With one-shot HSE06 on r2SCAN+rVV10 orbitals and geometries, we obtain for a free-standing (100) film of 6 cation layers cut from polar orthorhombic (Pca21) Hf0.5Zr0.5O2 (polar axis c, Hf and Zr in alternate planes, 1×2 cell, bare, doped with 2 In for Hf and 1 O vacancy per 51 Å² cell, dopants in the second cation layer at the face with the lower vacuum level before doping) (remark: not checked against measurements; the k-mesh can miss a band edge) an ionisation energy at the face with the higher vacuum level before doping of 8.36 eV, an ionisation energy at the face with the lower vacuum level before doping of 8.36 eV, a χ, face with the higher vacuum level pre-doping of 3.67 eV, an electron affinity at the face with the lower vacuum level before doping of 3.67 eV and a computed band gap (counting any surface states) of 4.68 eV.
With one-shot HSE06 on r2SCAN+rVV10 orbitals and geometries, we obtain for a free-standing (111) film of 6 cation layers cut from polar orthorhombic (Pca21) HfO2 (polar axis c, with 1 × (OH⁻ added on the positive face and H⁺ added on the negative face) per 45 Å² cell) (remark: this method missed its lab check; sensitive to the arrangement of H; the k-mesh can miss a band edge) an IE from the bulk valence band edge (P⁺ face) of 7.81 eV and a bulk-referenced ionization potential of the negatively polarized surface of 7.25 eV.
Calculations on a free-standing (110) film of 10 cation layers cut from zinc blende (F-43m) GaN (indexed on a 4.5 × 4.5 × 4.5 Å cell, 2×2 cell, with 3 HF taken up on each face per 57 Å² cell) with one-shot HSE06 on r2SCAN+rVV10 orbitals and geometries (remark: this method missed its lab check; sensitive to the arrangement of H; the k-mesh can miss a band edge) yield an IE from the bulk valence band edge (two-face mean) of 7.99 eV.
With r2SCAN+rVV10, we obtain for a substrate-free HfO2 film 6 cation layers thick, cut parallel to the (111) plane of the monoclinic P21/c crystal (bare, 1 Ti_Hf per 49 Å² cell, dopants in the second cation layer) (remark: not checked against measurements; the k-mesh can miss a band edge) an ionisation energy I for the face near the dopant sites of 7.18 eV, an ionization energy at the surface far from the dopants of 7.05 eV, an electron affinity χ on the dopant side of 3.95 eV, a χ (surface far from the dopants) of 3.82 eV and a computed band gap (counting any surface states) of 3.24 eV.
Calculations on a slab model of the tetragonal Hf0.5Zr0.5O2 (101) surface (P42/nmc, free-standing, 6 cation layers) (indices based on a 3.6 × 3.6 × 5.2 Å cell, Hf/Zr alternating planes, bare surfaces, 1 Zn at Hf sites with 1 V_O per 45 Å² cell, dopants in the central layers) with r2SCAN+rVV10 (remark: not checked against measurements; the doped film is only metastable; the k-mesh can miss a band edge) yield an ionization energy of the surface with the higher vacuum level of 7.15 eV, an ionisation energy on the lower-vacuum-level side of 6.91 eV, an EEA on the high-vacuum-level side of the film of 2.80 eV, an electron affinity relative to the lower of the film's two vacuum levels of 2.55 eV and a computed band gap (counting any surface states) of 4.36 eV.
Calculations on a free-standing (-111) film of 6 cation layers cut from monoclinic (P21/c) ZrO2 (bare, doped with 1 N for O and 1 F for O per 44 Å² cell, dopants in the middle layers) with r2SCAN+rVV10 (remark: not checked against measurements; the k-mesh can miss a band edge) yield an ionization energy of the surface with the higher vacuum level of 6.84 eV, an ionisation energy on the lower-vacuum-level side of 6.73 eV, an EEA on the high-vacuum-level side of the film of 3.02 eV, an electron affinity relative to the lower of the film's two vacuum levels of 2.90 eV and a computed band gap (counting any surface states) of 3.82 eV.
Calculations on a free-standing (001) film of 6 cation layers cut from monoclinic (P21/c) HfO2 (2×1 cell, bare, doped with 1 Be for Hf and 1 O vacancy per 53 Å² cell, dopants in the outermost cation layer) with one-shot HSE06 on r2SCAN+rVV10 orbitals and geometries (remark: not checked against measurements; the k-mesh can miss a band edge) yield an ionisation energy I for the face near the dopant sites of 7.88 eV, an ionization energy at the surface far from the dopants of 8.07 eV, an electron affinity χ on the dopant side of 2.58 eV, a χ (surface far from the dopants) of 2.78 eV and a computed band gap (counting any surface states) of 5.29 eV.
Calculations on an unsupported (111) thin film of fluorite-structured CeO2 (Fm-3m) with 5 cation layers (with 3 adsorbed NH3 per face in a 51 Å² surface unit cell) with one-shot HSE06 on r2SCAN+rVV10 orbitals and geometries (remark: not checked against measurements; some molecules are loosely bound and turn easily; sensitive to the arrangement of H; the k-mesh can miss a band edge) yield a two-surface average ionization energy (IE) of 5.71 eV.
With r2SCAN+rVV10, we obtain for a free-standing (101) film of 3 cation layers cut from monoclinic (P21/c) Hf0.5Zr0.5O2 (Hf and Zr in alternate planes, bare) (remark: not checked against measurements; the film left that phase as it relaxed, and what it became depends on the search; the k-mesh can miss a band edge) an ionization energy of the surface with the higher vacuum level of 8.98 eV and a computed band gap (counting any surface states) of 5.03 eV.
Calculations on a substrate-free HfO2 film 6 cation layers thick, cut parallel to the (001) plane of the monoclinic P21/c crystal (2×1 cell, bare, Nb–N codoped (1 Nb for Hf, 1 N for O) per 53 Å² cell, dopants in the outermost cation layer) with r2SCAN+rVV10 (remark: not checked against measurements; the k-mesh can miss a band edge) yield an ionisation energy I for the face near the dopant sites of 7.35 eV, an ionization energy at the surface far from the dopants of 7.35 eV, an electron affinity χ on the dopant side of 3.59 eV, a χ (surface far from the dopants) of 3.59 eV and a computed band gap (counting any surface states) of 3.76 eV.
Calculations on a free-standing (001) film of 6 cation layers cut from monoclinic (P21/c) Hf0.5Zr0.5O2 (Hf and Zr in alternate planes, 2×1 cell, bare, doped with 1 La for Hf and 1 interstitial H per 53 Å² cell, dopants in the middle layers) with r2SCAN+rVV10 (remark: not checked against measurements; the k-mesh can miss a band edge) yield an ionisation energy at the face with the higher vacuum level before doping of 7.60 eV, an ionisation energy at the face with the lower vacuum level before doping of 7.35 eV, a χ, face with the higher vacuum level pre-doping of 3.73 eV, an electron affinity at the face with the lower vacuum level before doping of 3.48 eV and a computed band gap (counting any surface states) of 3.87 eV.
With r2SCAN+rVV10, we obtain for a self-standing TiO2(010) film of 6 cationic layers derived from the bulk brookite structure (2 adsorbed HF per face per 47 Å² surface unit cell, indices based on a 9.2 × 5.4 × 5.1 Å unit cell) (remark: the same calculation in HSE06 missed its lab check; sensitive to the arrangement of H; the k-mesh can miss a band edge) an ionization energy from the bulk VBM at the surface with the higher vacuum level of 8.27 eV and an IP (bulk VBM, lower-vacuum-level side) of 7.88 eV.
With r2SCAN+rVV10, we obtain for a freestanding ZrO2 membrane with (100) faces and 6 cation layers, derived from the polar oIII polymorph (Pca2_1) (polar axis c, bare 1×2 supercell (51 Å²), 1 Ta_Zr and 1 N_O in the second cation layer) (remark: not checked against measurements; the doped film is only metastable; the k-mesh can miss a band edge) an ionisation energy I for the face near the dopant sites of 7.51 eV, an ionization energy at the surface far from the dopants of 7.57 eV, an electron affinity χ on the dopant side of 3.52 eV, a χ (surface far from the dopants) of 3.59 eV and a computed band gap (counting any surface states) of 3.98 eV.
Calculations on a free-standing (110) film of 8 cation layers cut from α-PbO2-type (Pbcn) GeO2 (indexed on a 4.3 × 5.3 × 4.8 Å cell, bare) with one-shot HSE06 on r2SCAN+rVV10 orbitals and geometries (remark: not checked against measurements; the k-mesh can miss a band edge) yield a two-surface average ionization energy (IE) of 8.87 eV, an electron affinity E_vac − EC (avg. of both sides) of 5.22 eV and a computed band gap (counting any surface states) of 3.64 eV.
With one-shot HSE06 on r2SCAN+rVV10 orbitals and geometries, we obtain for a freestanding ZrO2 membrane with (001) faces and 6 cation layers, derived from the polar oIII polymorph (Pca2_1) (polar axis along c, 1×2 cell of 53 Å² with 1 Ba on Zr sites in the middle layers, 1 O vacancy, and 2 each of OH⁻ added on the positive face and H⁺ on the negative face) (remark: not checked against measurements; sensitive to the arrangement of H; the k-mesh can miss a band edge) an ionization energy at the positive polar face of 7.16 eV, an ionisation potential at the negatively polarised face of 6.56 eV, an electron affinity E_vac − EC on the side with positive bound polarization charge of 2.19 eV, an electron affinity (negative polarization face) of 1.59 eV and a computed band gap (counting any surface states) of 4.97 eV.
With one-shot HSE06 on r2SCAN+rVV10 orbitals and geometries, we obtain for a (0001) slab in vacuum with 7 cation layers cleaved from bulk wurtzite AlN (space group P6_3mc) (2×2 supercell, 3 × (OH⁻ on the +P face, H⁺ on the −P face), 1 In_Al per 33 Å² cell in the middle layers) (remark: not checked against measurements; sensitive to the arrangement of H; the k-mesh can miss a band edge) an ionization energy at the positive polar face of 6.02 eV, an ionisation potential at the negatively polarised face of 4.38 eV, an electron affinity E_vac − EC on the side with positive bound polarization charge of 2.46 eV, an electron affinity (negative polarization face) of 0.82 eV and a computed band gap (counting any surface states) of 3.56 eV.